a 5-atom Ir cluster on fluorinated α-Al2O3(0001), with 15.3 bridging F per nm², lowest heaped or upright form by r2SCAN+rVV10 => minimum Ir-Ir interatomic distance in the cluster 2.33 angstrom, shortest distance to a surface F atom 2.51 angstrom, sum of the Bader charges of the cluster atoms 0.04 e, net spin magnetisation of the cluster by Hirshfeld partitioning 6.9 μB, adhesion energy of the cluster to the support, without cluster relaxation energy (positive = attractive) 0.76 eV